At the r2SCAN meta-GGA level, an O atom (bonded to 2 Ga and 1 Zn; 2.16 Å from the defect) at interstitial H (charge +1; as a hydroxyl; nearest metals Ga at 2.4 Å, Ga at 2.5 Å, Ga at 2.5 Å, Ga at 2.6 Å and Zn at 2.8 Å) in low-density amorphous structure of InGaZnO4 at 5.24 grams per cubic centimetre (remark: not checked against measurements; a learned potential made the glass; without the cell's charged background, about 0.2 eV higher per unit of positive charge; with the core hole its sign may differ) shows an initial-state O 1s binding-energy shift (relative to its element's mean in the defect-free film) of -0.01 eV and an initial-state O 1s binding-energy shift (relative to the same atom without the defect) of 0.26 eV.
According to r2SCAN meta-GGA, an O atom (bonded to 3 Ga; 2.90 Å from the defect) at an O vacancy holding one H (charge -1; as H on metal; the missing O was bonded to 3 Ga; nearest metals Ga at 1.3 Å, Ga at 1.6 Å, Ga at 2.6 Å, Ga at 3.5 Å and Ga at 3.5 Å) in glassy Ga2O3 (remark: not checked against measurements; a learned potential made the glass; metals trap two of the electrons, and in HSE06 such forms are almost never as stable as charge +1; without the cell's charged background, about 0.2 eV higher per unit of positive charge; with the core hole its sign may differ) has an initial-state O 1s binding-energy shift (relative to its element's mean in the defect-free film) of 0.09 eV and an initial-state O 1s binding-energy shift (relative to the same atom without the defect) of -0.28 eV.
According to r2SCAN meta-GGA, an O atom (bonded to 2 In and 1 Ga; 2.86 Å from the defect) at an O vacancy holding two H (charge 0; as two H on metals; the missing O was bonded to 3 In; nearest metals In at 1.7 Å, In at 2.3 Å, In at 2.3 Å, In at 3.1 Å and In at 3.6 Å) in non-crystalline In–Ga–Zn oxide with [In]:[Ga]:[Zn] = 10:1:1 (remark: not checked against measurements; a learned potential made the glass; with the core hole its sign may differ) has an initial-state O 1s binding-energy shift (relative to its element's mean in the defect-free film) of 0.16 eV and an initial-state O 1s binding-energy shift (relative to the same atom without the defect) of 0.13 eV.
At the r2SCAN meta-GGA level, an O atom (bonded to 1 In, 2 Ga and 1 Zn; 2.76 Å from the defect) at interstitial H (charge -1; as H on metal; nearest metals Zn at 1.8 Å, In at 1.9 Å, Zn at 2.5 Å, In at 2.7 Å and Ga at 3.3 Å) in non-crystalline In–Ga–Zn oxide with [In]:[Ga]:[Zn] = 3:1:2 (remark: not checked against measurements; a learned potential made the glass; usually not the lowest form at this charge; includes a lasting rearrangement of the glass; without the cell's charged background, about 0.2 eV higher per unit of positive charge; with the core hole its sign may differ) shows an initial-state O 1s binding-energy shift (relative to its element's mean in the defect-free film) of 0.35 eV and an initial-state O 1s binding-energy shift (relative to the same atom without the defect) of 0.02 eV.
According to r2SCAN meta-GGA, an O atom (bonded to 1 In and 3 Zn; 3.76 Å from the defect) at interstitial H (charge -1; as H on metal; nearest metals In at 1.8 Å, Zn at 1.9 Å, In at 2.5 Å, In at 2.8 Å and Zn at 2.8 Å) in a-In-Zn-O (cation ratio In:Zn = 1:1) (remark: not checked against measurements; a learned potential made the glass; usually not the lowest form at this charge; without the cell's charged background, about 0.2 eV higher per unit of positive charge; with the core hole its sign may differ) has an initial-state O 1s binding-energy shift (relative to its element's mean in the defect-free film) of -0.23 eV and an initial-state O 1s binding-energy shift (relative to the same atom without the defect) of -0.40 eV.
According to r2SCAN meta-GGA, an O atom (bonded to 2 In and 1 Zn; 3.27 Å from the defect) at interstitial H (charge +1; as a hydroxyl; nearest metals Zn at 2.4 Å, In at 2.4 Å, In at 2.7 Å, In at 2.8 Å and In at 3.0 Å) in amorphous In-Ga-Zn oxide (In:Ga:Zn = 4:2:3) (remark: not checked against measurements; a learned potential made the glass; without the cell's charged background, about 0.2 eV higher per unit of positive charge; with the core hole its sign may differ) has an initial-state O 1s binding-energy shift (relative to its element's mean in the defect-free film) of -0.91 eV and an initial-state O 1s binding-energy shift (relative to the same atom without the defect) of 0.29 eV.
At the r2SCAN meta-GGA level, an O atom (bonded to 2 In, 1 Ga and 1 Zn; 3.95 Å from the defect) at interstitial H (charge -1; as H on metal; nearest metals Zn at 1.5 Å, Ga at 2.1 Å, In at 2.6 Å, In at 3.2 Å and Ga at 3.5 Å) in non-crystalline In–Ga–Zn oxide with [In]:[Ga]:[Zn] = 2:1:1 (remark: not checked against measurements; a learned potential made the glass; usually not the lowest form at this charge; without the cell's charged background, about 0.2 eV higher per unit of positive charge; with the core hole its sign may differ) shows an initial-state O 1s binding-energy shift (relative to its element's mean in the defect-free film) of 0.29 eV and an initial-state O 1s binding-energy shift (relative to the same atom without the defect) of -0.22 eV.
At the r2SCAN meta-GGA level, an O atom (neighbours In at 2.06 Å (which has 5 O), In at 2.08 Å (6 O), In at 2.12 Å (6 O); 2.97 Å from the defect) at an O vacancy holding one H (charge -1; as H on metal; the missing O was bonded to 3 In and 1 Zn; nearest metals Zn at 1.6 Å, In at 2.1 Å, In at 2.2 Å, In at 3.6 Å and In at 3.7 Å) in non-crystalline In–Ga–Zn oxide with [In]:[Ga]:[Zn] = 4:1:1 (remark: not checked against measurements; a learned potential made the glass; it may ionize in a larger cell; metals trap two of the electrons, and in HSE06 such forms are almost never as stable as charge +1; includes a lasting rearrangement of the glass; without the cell's charged background, about 0.2 eV higher per unit of positive charge; with the core hole its sign may differ) shows an initial-state O 1s binding-energy shift (relative to its element's mean in the defect-free film) of -0.50 eV and an initial-state O 1s binding-energy shift (relative to the same atom without the defect) of -0.86 eV.